With r2SCAN, we obtain for vacancy-mediated K diffusion in AlSc (Pm-3m, cubic) (substitutional on the Al site, paired with V_Al) a Bader charge of K in the lowest-energy configuration of 0.49 e, a magnetic moment of K in the lowest-energy state of 0 μB, a ΔV<sub>rel</sub> (ground state) of 16.1 Å^3 and a minimum K-Sc distance in the ground state of 2.74 Å.